[a mean-field microkinetic model on r²SCAN+rVV10//rev-vdW-DF2 (worse than guessing on published processes)] thermal ALD of HfSi on Si-terminated HfSi(210) (axes b < c < a) from Hf(CH3)2Cp2, then Si3H8, doses: 10 Pa for 2 s then 100 Pa for 10 s, with 5 s purges (remark: this model missed its lab check; the model has no sink for the precursor's carbon, so any that stays limits growth; no growth of HfSi, with solid SiC favoured; that may be false, as this functional puts deposition too far uphill): net growth per cycle (GPC) of Hf at 100 °C = 0.00 atoms/nm², net growth per cycle (GPC) of Si at 100 °C = 0.00 atoms/nm², net growth per cycle (GPC) of Hf at 200 °C = 0.00 atoms/nm², net growth per cycle (GPC) of Si at 200 °C = 0.00 atoms/nm², net growth per cycle (GPC) of Hf at 300 °C = 0.00 atoms/nm², net growth per cycle (GPC) of Si at 300 °C = 0.00 atoms/nm²
[a mean-field microkinetic model on r²SCAN+rVV10//rev-vdW-DF2 (worse than guessing on published processes)] thermal ALD cycle HfCl4 → purge → H2 → purge → NH3 → purge for HfN on the Hf/N-terminated (100) surface of HfN, doses: 10 Pa for 2 s then 100 Pa for 10 s then 100 Pa for 10 s, with 5 s purges (remark: this model missed its lab check; the model lacks some of a nitride's states, so a lack of growth may be false; no growth of HfN; that may be false, as this functional puts deposition too far uphill): net growth per cycle (GPC) of Hf at 100 °C = 0.00 atoms/nm², net growth per cycle (GPC) of N at 100 °C = 0.00 atoms/nm², net growth per cycle (GPC) of Hf at 200 °C = 0.00 atoms/nm², net growth per cycle (GPC) of N at 200 °C = 0.00 atoms/nm², net growth per cycle (GPC) of Hf at 300 °C = 0.00 atoms/nm², net growth per cycle (GPC) of N at 300 °C = 0.00 atoms/nm²